Calculated properties

ordered Si0.5Ge0.5 in F-43m, lattice Ge atom given an initial recoil energy, [-0.08 -1 -0.75] knock-on in a 144-atom cell at 0 K, 4-fold coordinated by Si, launched 33° from the vector to a bonded neighbour, initial line of flight passing 0.6 Å from the Ge atom 3.9 Å ahead / r2SCAN molecular dynamics / max. KE of any other atom (E_PKA = 46.9 eV) 13.4 eV / max. KE of any other atom (E_PKA = 51.4 eV) 15.5 eV
C in Fd-3m, recoiling C atom, bonded to 4 C, 184-atom cell at 0 K, kicked along [-1 -0.32 -0.49], 54° from pointing at a bonded neighbour, on a line that passes 0.4 Å from the C atom 2.9 Å ahead / r2SCAN molecular dynamics / max. KE of any other atom (E_PKA = 11.9 eV) 1.7 eV / max. KE of any other atom (E_PKA = 17.2 eV) 2.3 eV / max. KE of any other atom (E_PKA = 20.6 eV) 1.7 eV / max. KE of any other atom (E_PKA = 24.8 eV) 3.5 eV / max. KE of any other atom (E_PKA = 29.7 eV) 4.5 eV / max. KE of any other atom (E_PKA = 35.7 eV) 8.2 eV
HfO2, recoiling O atom, monoclinic baddeleyite structure, axes a < b < c, β = 99°, bonded to 4 Hf, 192-atom cell at 0 K, kicked about 3° off [010], 48° from pointing at a bonded neighbour, on a line that passes 0.4 Å from the O atom 2.7 Å ahead / r2SCAN molecular dynamics / max. KE of any other atom (E_PKA = 11.9 eV) 2.3 eV / max. KE of any other atom (E_PKA = 14.3 eV) 3.0 eV / max. KE of any other atom (E_PKA = 17.2 eV) 3.5 eV / max. KE of any other atom (E_PKA = 20.6 eV) 4.3 eV / max. KE of any other atom (E_PKA = 22.6 eV) 4.5 eV
SiC in P6_3mc, lattice Si atom given an initial recoil energy, polytype 4H, site: one of the inequivalent positions, coordination: 4 C, cell: 192 atoms at 0 K, recoil direction: [0.71 0.07 -0.78 1], angle to bonded-neighbor direction: 22°, impact parameter: 0.7 Å to C lying 1.8 Å ahead / r2SCAN molecular dynamics / max. KE of any other atom (E_PKA = 11.9 eV) 3.9 eV / max. KE of any other atom (E_PKA = 17.2 eV) 6.0 eV / max. KE of any other atom (E_PKA = 20.6 eV) 7.4 eV / max. KE of any other atom (E_PKA = 24.8 eV) 9.1 eV / max. KE of any other atom (E_PKA = 29.7 eV) 11.0 eV / max. KE of any other atom (E_PKA = 35.7 eV) 13.3 eV
AlN in P6_3mc, lattice N atom given an initial recoil energy, wurtzite, coordinated by 4 Al, 192-atom supercell at 0 K, recoil away from a neighbor about 3° off their bond axis, 68° from the direction to a bonded neighbor, 106° from the c axis, impact parameter 1.4 Å with the N atom 4.1 Å ahead / r2SCAN molecular dynamics / max. KE of any other atom (E_PKA = 11.9 eV) 0.9 eV / max. KE of any other atom (E_PKA = 14.3 eV) 0.7 eV / max. KE of any other atom (E_PKA = 17.2 eV) 1.2 eV / max. KE of any other atom (E_PKA = 20.6 eV) 5.2 eV / max. KE of any other atom (E_PKA = 22.6 eV) 1.0 eV / max. KE of any other atom (E_PKA = 24.8 eV) 1.8 eV
Si in Fd-3m, lattice Si atom given an initial recoil energy, T = 0 K, 144 atoms, CN = 4 (Si), initial velocity along [0.78 0.26 1], 25° off the PKA→bonded neighbor vector, impact parameter b = 0.9 Å to Si 3.7 Å ahead / r2SCAN molecular dynamics / max. KE of any other atom (E_PKA = 6.91 eV) 3.1 eV / max. KE of any other atom (E_PKA = 8.29 eV) 3.5 eV / max. KE of any other atom (E_PKA = 9.95 eV) 4.2 eV / max. KE of any other atom (E_PKA = 11.9 eV) 5.0 eV / max. KE of any other atom (E_PKA = 14.3 eV) 6.0 eV / max. KE of any other atom (E_PKA = 17.2 eV) 7.1 eV
Si3N4, recoiling Si atom, β-Si3N4 structure, bonded to 4 N, 182-atom cell at 0 K, kicked about 3° off [-1010], 55° from pointing at a bonded neighbour, on a line that passes 0.9 Å from the N atom 3.2 Å ahead / r2SCAN molecular dynamics / max. KE of any other atom (E_PKA = 11.9 eV) 0.9 eV / max. KE of any other atom (E_PKA = 14.3 eV) 1.3 eV / max. KE of any other atom (E_PKA = 17.2 eV) 1.6 eV / max. KE of any other atom (E_PKA = 20.6 eV) 2.1 eV / max. KE of any other atom (E_PKA = 24.8 eV) 2.7 eV / max. KE of any other atom (E_PKA = 29.7 eV) 3.4 eV